Simulation summary

[ωB97M-V/SMD//B3LYP-D4 with 12 explicit outer waters] the aqueous half-reaction [WO2F3(H2O)]⁻ + e⁻ ⇌ [WOF3(OH)2]²⁻ (remark: the method's mean absolute error on like measurements is 0.19 V): standard reduction potential vs SHE = -0.93 V
[LC-ωPBE-D3(BJ)/SMD//B3LYP-D4 with no outer waters] aqueous reduction reaction [PtCl(OH)5]²⁻ + 2 H⁺ + 2 e⁻ ⟶ [PtCl(OH)3]²⁻ + 2 H2O (remark: the same calculation in ωB97M-V/SMD missed its lab check; the method's mean absolute error on like measurements is 0.44 V): standard reduction potential vs SHE = 0.93 V
[ωB97M-V/C-PCM//B3LYP-D4 with no outer waters] half-reaction [WO2Cl(OH)(H2O)2](aq) + H⁺(aq) + e⁻ ⇌ [WOCl(OH)2(H2O)2](aq) (remark: the same calculation in ωB97M-V/SMD missed its lab check): standard reduction potential vs SHE = -0.18 V
[ωB97M-V/C-PCM//B3LYP-D4 with no outer waters] aqueous reduction reaction [PtCl2(OH)4]²⁻ + 2 H⁺ + 2 e⁻ ⟶ [PtCl2(OH)2]²⁻ + 2 H2O (remark: the same calculation in ωB97M-V/SMD missed its lab check): standard reduction potential vs SHE = 1.06 V
[r2SCAN-D4/SMD//B3LYP-D4 with no outer waters] the aqueous half-reaction [Sn(C6H4O2)(OH)4]²⁻ + 2 H⁺ + 2 e⁻ ⇌ [Sn(C6H4O2)(OH)2]²⁻ + 2 H2O, ligand, in any protonation state: catecholate (remark: the same calculation in ωB97M-V/SMD missed its lab check; the method's mean absolute error on like measurements is 0.26 V): standard reduction potential vs SHE = -0.19 V
[r2SCAN-D4/SMD//B3LYP-D4 with 12 explicit outer waters] half-reaction [WOCl(OH)2(H2O)2](aq) + H⁺(aq) + e⁻ ⇌ [WCl(OH)3(H2O)2](aq) (remark: the method's mean absolute error on like measurements is 0.30 V): standard reduction potential vs SHE = -0.81 V
[r2SCAN-D4/SMD//B3LYP-D4 with no outer waters and a literature proton hydration energy] aqueous half-reaction [SnCl2(H2O)4]²⁺ + 2 e⁻ ⇌ [SnCl2(H2O)] + 3 H2O (remark: the same calculation in ωB97M-V/SMD missed its lab check; the method's mean absolute error on like measurements is 0.26 V): standard reduction potential vs SHE = 0.81 V
[r2SCAN-D4/SMD//B3LYP-D4 with 12 explicit outer waters] aqueous half-reaction [SbF4(OH)2]⁻ + 2 H⁺ + 2 e⁻ ⇌ [SbF4(H2O)]⁻ + H2O (remark: the method's mean absolute error on like measurements is 0.30 V): standard reduction potential vs SHE = 0.53 V
[ωB97M-V/C-PCM//B3LYP-D4 with no outer waters and a literature proton hydration energy] aqueous half-reaction [Ru(HO2)2(H2O)4]²⁺ + e⁻ ⇌ [Ru(HO2)2(H2O)4]⁺, ligand, in any protonation state: peroxide (remark: the same calculation in ωB97M-V/SMD missed its lab check; a ligand is largely a radical, so the oxidation state is only formal): standard reduction potential vs SHE = 2.10 V
[PBE0-D3(BJ)/SMD//B3LYP-D4 with no outer waters] aqueous half-reaction [TiOCl2(OH)2]²⁻ + H2O + H⁺ + e⁻ ⇌ [TiCl2(OH)3(H2O)]²⁻ (remark: the same calculation in ωB97M-V/SMD missed its lab check; the method's mean absolute error on like measurements is 0.38 V): standard reduction potential vs SHE = -0.55 V
[PBE0-D3(BJ)/SMD//B3LYP-D4 with 12 explicit outer waters] aqueous half-reaction [TiOCl3(OH)]²⁻ + H2O + H⁺ + e⁻ ⇌ [TiCl3(OH)2(H2O)]²⁻ (remark: the method's mean absolute error on like measurements is 0.19 V): standard reduction potential vs SHE = -0.03 V
[ωB97M-V/SMD//B3LYP-D4 with no outer waters and a literature proton hydration energy] aqueous half-reaction [Cr(NH3)(H2O)5]³⁺ + e⁻ → [Cr(NH3)(H2O)5]²⁺ (remark: this method missed its lab check; the method's mean absolute error on like measurements is 0.49 V): standard reduction potential vs SHE = 0.41 V
[ωB97M-V/C-PCM//B3LYP-D4 with no outer waters] half-reaction [TiCl(OH)3(H2O)2](aq) + H⁺(aq) + e⁻ ⇌ [TiCl(OH)2(H2O)3](aq) (remark: the same calculation in ωB97M-V/SMD missed its lab check): standard reduction potential vs SHE = -0.14 V
[ωB97M-V/SMD//B3LYP-D4 with no outer waters and a literature proton hydration energy] aqueous half-reaction [GeCl2(OH)2(H2O)] + 2 e⁻ ⇌ [GeCl2(OH)2]²⁻ + H2O (remark: this method missed its lab check; the method's mean absolute error on like measurements is 0.49 V): standard reduction potential vs SHE = -0.30 V
[ωB97M-V/C-PCM//B3LYP-D4 with no outer waters] half-reaction [GeF(OH)4]⁻(aq) + 2 H⁺(aq) + 2 e⁻ → [GeF(OH)2]⁻(aq) + 2 H2O (remark: the same calculation in ωB97M-V/SMD missed its lab check): standard reduction potential vs SHE = -0.14 V
[PBE0-D3(BJ)/SMD//B3LYP-D4 with 12 explicit outer waters] the aqueous half-reaction [GeCl(OH)3] + 2 H⁺ + 2 e⁻ ⇌ [GeCl(OH)(H2O)] + H2O (remark: the method's mean absolute error on like measurements is 0.19 V): standard reduction potential vs SHE = -0.18 V
[ωB97M-V/C-PCM//B3LYP-D4 with no outer waters and a literature proton hydration energy] the aqueous half-reaction [NiF4(H2O)2]⁻ + e⁻ ⇌ [NiF4(H2O)2]²⁻ (remark: the same calculation in ωB97M-V/SMD missed its lab check; a species may have a lower form): standard reduction potential vs SHE = 1.56 V
[PBE0-D3(BJ)/SMD//B3LYP-D4 with no outer waters and a literature proton hydration energy] the aqueous half-reaction [Cu(C4H4O5)(H2O)5] + e⁻ ⇌ [Cu(C4H4O5)(H2O)3]⁻ + 2 H2O, ligand, in any protonation state: L-malate (remark: the same calculation in ωB97M-V/SMD missed its lab check; the method's mean absolute error on like measurements is 0.38 V): standard reduction potential vs SHE = 0.08 V
[PBE0-D3(BJ)/SMD//B3LYP-D4 with no outer waters and a literature proton hydration energy] aqueous [TiCl(OH)4]⁻/[TiCl(OH)4]²⁻ couple (remark: the same calculation in ωB97M-V/SMD missed its lab check; the method's mean absolute error on like measurements is 0.38 V): standard reduction potential vs SHE = -1.45 V
[PBE0-D3(BJ)/SMD//B3LYP-D4 with 12 explicit outer waters] the aqueous half-reaction [WOCl2(OH)2(H2O)]⁻ + e⁻ ⇌ [WCl2(OH)4]²⁻ (remark: the method's mean absolute error on like measurements is 0.19 V): standard reduction potential vs SHE = -0.84 V
[LC-ωPBE-D3(BJ)/SMD//B3LYP-D4 with no outer waters and a literature proton hydration energy] half-reaction [Ru(HO2)3(H2O)3]⁺(aq) + e⁻ → [Ru(HO2)3(H2O)3](aq), ligand, in any protonation state: peroxide (remark: the same calculation in ωB97M-V/SMD missed its lab check; the method's mean absolute error on like measurements is 0.44 V; a structure keeps a stray imaginary mode): standard reduction potential vs SHE = 0.71 V
[PBE0-D3(BJ)/SMD//B3LYP-D4 with no outer waters and a literature proton hydration energy] aqueous half-reaction [WO3F(OH)]²⁻ + H2O + e⁻ ⇌ [WO2F(OH)3]³⁻ (remark: the same calculation in ωB97M-V/SMD missed its lab check; the method's mean absolute error on like measurements is 0.38 V): standard reduction potential vs SHE = -2.56 V